First-principles data

BaCu2O2 (I41/amd), +2.25% shear strain between [001] and [100]
functional: r²SCAN+D3(BJ)
remark: without LO-TO splitting
highest optical phonon frequency at Γ: 617 1/cm

WPdPt (#63), (100) in-plane biaxial strain of +2.4%
functional: DFT-r2SCAN
remark: without LO-TO splitting
highest optical phonon frequency at Γ: 208 1/cm

MgB2SeS3 (Cm)
functional: PET-OMat-S+D3(BJ) (machine-learned potential)
remark: without LO-TO splitting
highest optical phonon frequency at Γ: 769 1/cm

MgTi2O4 (Fd-3m), +3% biaxial strain in the (110) plane
functional: DFT-PBEsol
remark: without LO-TO splitting
highest optical phonon frequency at Γ: 620 1/cm

Hf2WGa3 (#166), in the unit cell of Hf2WAl3
functional: DFT-PBEsol
remark: without LO-TO splitting
highest optical phonon frequency at Γ: 311 1/cm

TeSe3O8 (#40), under uniaxial strain of -1% in the [010] direction
functional: HSE06+D3(BJ)
remark: without LO-TO splitting
highest optical phonon frequency at Γ: 940 1/cm

ZrNb2Mo (#123)
functional: PET-OMat-S (machine-learned potential)
remark: without LO-TO splitting
highest optical phonon frequency at Γ: 224 1/cm

NbVSi (#129)
functional: MACE-MPA-0 (machine-learned potential)
remark: without LO-TO splitting
highest optical phonon frequency at Γ: 318 1/cm

Ti3PtN (#221), in the unit cell of Cr3PtN
functional: DFT-PBEsol
remark: without LO-TO splitting
highest optical phonon frequency at Γ: 939 1/cm

Ta4CO (#12)
functional: DFT-r2SCAN
remark: without LO-TO splitting
highest optical phonon frequency at Γ: 653 1/cm

Pb4GeTe5 (#71)
functional: PET-OMat-S (machine-learned potential)
remark: without LO-TO splitting
highest optical phonon frequency at Γ: 121 1/cm

InGa5B2Sb8 (#160), ε = -3% along [11-20], all other strain components zero
functional: MACE-MPA-0+D3(BJ) (machine-learned potential)
remark: without LO-TO splitting
highest optical phonon frequency at Γ: 492 1/cm

Ag2AsS3 (Imm2), -1.5% biaxial strain in the (100) plane
functional: PET-OMat-S (machine-learned potential)
remark: without LO-TO splitting
highest optical phonon frequency at Γ: 351 1/cm

Mg2SnSiAs4 (#82)
functional: DFT-PBEsol
remark: without LO-TO splitting
highest optical phonon frequency at Γ: 377 1/cm

InGaBP3 (#186), (0001) in-plane biaxial strain of -2%
functional: DFT-r2SCAN
remark: without LO-TO splitting
highest optical phonon frequency at Γ: 705 1/cm

NaHS (I4/m), +2.4% biaxial strain in the (001) plane, other dimensions held
functional: DFT-r2SCAN
remark: without LO-TO splitting
highest optical phonon frequency at Γ: 2563 1/cm